Calculated properties

Task: estimate the ωB97X-D3(BJ) result for gaseous GeEtCl3⁻ (doublet, anion of: trichloro(ethyl)germane).
Answer: ZPE correction 1.873 eV

Q: What does DFT-r2SCAN give for an In atom (bonded to 5 O; to 4 O without the defect; 3.01 Å from the defect) at interstitial H (charge -1; as a hydroxyl; nearest metals Zn at 2.3 Å, Zn at 2.4 Å, Ga at 3.0 Å, In at 3.0 Å and Zn at 3.0 Å) in amorphous InGaZnO4 with a low mass density of 5.53 g cm⁻³ (remark: such values missed their lab check, which had only other elements; a learned potential made the glass; metals trap two of the electrons, and in HSE06 such forms are almost never as stable as charge +1; includes a lasting rearrangement of the glass)?
A: The QCC C_Q for In-115 is 202 MHz and the electric field gradient asymmetry parameter is 0.63.

Task: estimate the PBEsol ΔSCF on r2SCAN+rVV10 geometries result for an N atom (in a molecule with no bond to the surface; bonded to 3 C; accepting an H bond from O) of intact adsorbed NMe3 on amorphous SiO2 with 4.1 OH per nm² (coverage 0.69 per nm²) (remark: its lab check passed, but had no case like this; one small patch, and a learned potential made the glass; the surface is metastable, as it has a lower form; at best metastable, as a reacted form is lower).
Answer: N 1s core ionization energy (relative to the vacuum level of the surface with no adsorbate, calibrated using one experimental peak) 406.04 eV

Q: What does DFT-PBEsol give for HfO2:Si in the polar orthorhombic phase at 12.5% cation substitution, the dopants filling adjacent (100) cation planes in turn (stress-free Hf28Si4O64 supercell, uniform polarization switching with interchange of the polar and nonpolar layers) (remark: the same calculation in r2SCAN+rVV10 missed its lab check; real films switch at far lower fields)?
A: The intrinsic coercive field from the maximum slope of the switching path, forward is 19.9 MV/cm and the intrinsic Ec from the steepest slope of the path (backward) is 14.5 MV/cm.

Task: estimate the r2SCAN ΔSCF on r2SCAN+rVV10 geometries result for a Cl atom (bonded to Nb, and to Ru of the surface; one of 2 alike) of intact adsorbed NbCl5 on Ru(0001) (clean surface) (at a coverage of 0.99/nm²) (remark: not checked against measurements).
Answer: Cl 2p3/2 binding energy shift relative to Cl bonded to Nb in gas-phase NbCl5 (2.32 Å from its heavy neighbor), with the adsorbate-free surface's work function added -1.59 eV, initial-state part of the Cl 2p3/2 shift (relative to Cl bonded to Nb in gaseous NbCl5, 2.32 Å from its heavy neighbour, after adding the adsorbate-free surface's work function) 0.78 eV and final-state (screening) part of the Cl 2p3/2 shift (relative to Cl bonded to Nb in gaseous NbCl5, 2.32 Å from its heavy neighbour, after adding the adsorbate-free surface's work function) -2.37 eV

Task: estimate the HISS + transition-state theory with r2SCAN prefactors result for a-Ga-Zn-O (Ga:Zn = 1:5) containing an H_i defect (150-atom supercell, sample 1) (remark: a learned potential made the glass; the activation energy is too high, to judge by measurements; the highest saddle's energy is only estimated).
Answer: activation energy of diffusion for the defect in the +1 charge state, 100–400 °C 1.43 eV and log10 of the diffusion pre-exponential factor D0 in cm²/s, charge state +1, 100 to 400 °C -1.0

Q: What does HSE06-D3(BJ)//r2SCAN+rVV10 give for the reaction Hf(C2H5)* + 3 F* → Hf vacancy + HfF3(C2H5)(g) at a top Hf atom (originally bonded to already come out onto the surface, 6.3 Å from its site, and has 6 F) on fluorinated (-111) surface of monoclinic HfO2 with 18.3 F atoms per nm² (1.31 nm² cell of a rebuilt version of the surface) (remark: not checked against measurements; the surface has many rebuilt forms, and lower ones may exist; the surface is metastable, as it has a lower form)?
A: The energy to desorb the etch product is 2.63 eV.

Task: estimate the DFT-HSE06 result for the O(C)–V(C) complex in cubic diamond (carbon) (charge 0, spin 1, about C3v symmetry, nucleus: O with 3 C at 1.53 Å, part of the defect, 2.73 Å from the atom with the most spin).
Answer: ¹⁷O hyperfine coupling (Axx + Ayy + Azz)/3 16.5 MHz, ¹⁷O axial hyperfine parameter b with A∥ = a + 2b -0.37 MHz, CQ(¹⁷O) 13.3 MHz, asymmetry parameter η 0.00, site spin magnetisation (Voronoi-cell integration) 0.011 electrons and site-projected net spin of s character (PAW sphere) -0.003 electrons